crystal  theory  remark  bond dissociation energy (BDE) at 0 K [eV]
the gas-phase dissociation H2CS → HCS + H  B2GP-PLYP-D3(BJ)//ωB97X-D3(BJ)  not checked against measurements  3.81
cleavage of the GeCl₂(OAc)–Cl bond in gas-phase GeCl₃(OAc)  PBE0-D3(BJ)//ωB97X-D3(BJ)  not checked against measurements  3.70
cleavage of the GeH₂(NiPr₂)–H bond in gas-phase GeH₃(NiPr₂)  r²SCAN-D4//ωB97X-D3(BJ)  not checked against measurements  3.15
cleavage of the GeCl₂I–Cl bond in gas-phase GeCl₃I  r²SCAN-D4//ωB97X-D3(BJ)  not checked against measurements  3.57
gas-phase dissociation SnHEt2 → SnHEt + C2H5  B2GP-PLYP-D3(BJ)//ωB97X-D3(BJ)  not checked against measurements  1.49
cleavage of the TaCl₄(AsH₃)–Cl bond in gas-phase TaCl₅(AsH₃)  B2GP-PLYP-D3(BJ)//ωB97X-D3(BJ)  not checked against measurements  3.78
the gas-phase dissociation ZnMe(iPr) → ZnMe + iPr  ωB97M-V//ωB97X-D3(BJ)  not checked against measurements  2.65
cleavage of the NiCl–H bond in gas-phase NiHCl  B2GP-PLYP-D3(BJ)//ωB97X-D3(BJ)  not checked against measurements; spin-contaminated; an electronic state is unsure  2.89